First-principles data

Within LDA, PbSnSi<sub>6</sub> (space group R3m) is found to have a lowest optical phonon at the zone centre (negative if imaginary) of 61.50 cm⁻¹.
Within PET-MAD-S 1.6+D3(BJ) (machine-learned potential), Al8Te3Se3S2 (space group Pm) is found to have a lowest optical phonon at the zone centre (negative if imaginary) of 17.09 cm⁻¹.
ZrCuPb2 (space group P4/nmm) was studied in PBEsol, where its lowest optical phonon at the zone centre (negative if imaginary) equals 30.08 cm⁻¹.
Within PBEsol, a two-dimensional (2D) nanosheet of lead monoselenide is found to have a lowest optical phonon at the zone centre (negative if imaginary) of 36.48 cm⁻¹.